Simulation summary

When Ag2 Co1 Sn2 (11-20) (P-6m2, No. 187) (t_film = 8.8 Å) is calculated with PET-OMat-S (machine-learned potential), the specific surface energy is 0.8 J/m².
We ran DFT (LDA) on Au1 Se2 Tl1 (100) (I-4m2, No. 119) (t_film = 3.7 Å) (remark: doubtful: the cells may differ in a second way, such as a distortion that only some of them made, so their differences needn't come from the stated change) and found that its electronic DOS in a window of about ±0.2 eV centered on the Fermi energy is 1.148 states/eV per atom.
When a neutral aluminum antisite on the gallium site (Al(Ga)) in Al2 Ga1 In1 N4 (Cm, No. 8) (32-atom cell, chemical potentials of the pure elements) is calculated with PW91 (remark: doubtful: it includes the strain energy of another functional's geometry), the E_f is -2.1 eV.
When platinum on the iridium site (Pt(Ir)) (site 1 of 2) in Ir2 Mo1 Si2 Zr1 (Pmn21, No. 31) (1-in-8 replacement) is calculated with DFT (r2SCAN), the electronic DOS in a window of about ±0.4 eV centered on the Fermi energy is 0.480 states/eV per atom.
We ran DFT (PBEsol) on the (110) surface of CdHgTe2 (Pmc21) (4.0 Å film) and found that its electron affinity χ is 3.9 eV.
When C2 Si1 Ta1 (11-20) (R3m, No. 160) (t_film = 8.0 Å) is calculated with DFT (r2SCAN), the work function Φ is 4.2 eV.
When a neutral bismuth vacancy defect (Vac(Bi)) (next to 2 Se and 4 Te) in a sheet of Bi2 Sb2 Se1 Te5 (20-atom host supercell) is calculated with RPBE (remark: doubtful), the work function Φ is 4.7 eV.
We ran MACE-MPA-0 (machine-learned potential) on In2O3 (C2/m) and found that its formation energy is -1.7 eV atom⁻¹. In experiments on In2O3 (C-M2O3 type, Ia-3), the formation enthalpy is -926 kJ/mol (298 K).